{"formula": "Ga2BaGe2", "sg": "I4/mmm", "xc": "PBEsol with the coupling to phonons", "Sommerfeld coefficient γ [mJ/(mol K²)]": 9.36}
{"formula": "AgLi2Si", "sg": "F-43m", "xc": "PBEsol with the coupling to phonons", "Sommerfeld coefficient γ [mJ/(mol K²)]": 3.30}
{"formula": "Zr2HfN3", "sg": "R-3m", "xc": "PBEsol with the coupling to phonons", "Sommerfeld coefficient γ [mJ/(mol K²)]": 7.80}
{"formula": "PbPdRhSc", "sg": "I-4m2", "xc": "PBEsol with the coupling to phonons", "Sommerfeld coefficient γ [mJ/(mol K²)]": 5.79}
{"formula": "BaRh2Ge2", "sg": "I4/mmm", "xc": "PBEsol with the coupling to phonons", "Sommerfeld coefficient γ [mJ/(mol K²)]": 3.51}
{"formula": "GaZnTh", "sg": "P-6m2", "xc": "PBEsol with the coupling to phonons", "Sommerfeld coefficient γ [mJ/(mol K²)]": 10.51}
{"formula": "ZnMo3Ti4", "sg": "P4mm", "xc": "PBEsol with the coupling to phonons", "Sommerfeld coefficient γ [mJ/(mol K²)]": 36.67}
{"formula": "Bi2Au3Ag", "sg": "R-3m", "xc": "PBEsol with the coupling to phonons", "Sommerfeld coefficient γ [mJ/(mol K²)]": 4.95}
{"formula": "Al4Ca4Si4H3", "sg": "P3m1", "xc": "PBEsol with the coupling to phonons", "Sommerfeld coefficient γ [mJ/(mol K²)]": 5.04}
{"formula": "Ni2BaSi", "sg": "Pmmn", "xc": "PBEsol with the coupling to phonons", "Sommerfeld coefficient γ [mJ/(mol K²)]": 5.40}
{"formula": "BaPdH2", "sg": "P4/mmm", "xc": "PBEsol with the coupling to phonons", "Sommerfeld coefficient γ [mJ/(mol K²)]": 2.72}
{"formula": "Ir3Rh2Sr2B4", "sg": "F222", "xc": "PBEsol with the coupling to phonons", "Sommerfeld coefficient γ [mJ/(mol K²)]": 19.83}
{"formula": "Rh4MgY", "sg": "F-43m", "xc": "PBEsol with the coupling to phonons", "Sommerfeld coefficient γ [mJ/(mol K²)]": 14.04}
{"formula": "B2 ZnSc", "xc": "PBEsol with the coupling to phonons", "Sommerfeld coefficient γ [mJ/(mol K²)]": 5.83}
{"formula": "In2MgTe3", "sg": "Immm", "xc": "PBEsol with the coupling to phonons", "Sommerfeld coefficient γ [mJ/(mol K²)]": 6.26}
{"formula": "epsilon-HfH2", "sg": "I4/mmm", "xc": "PBEsol with the coupling to phonons", "Sommerfeld coefficient γ [mJ/(mol K²)]": 1.28}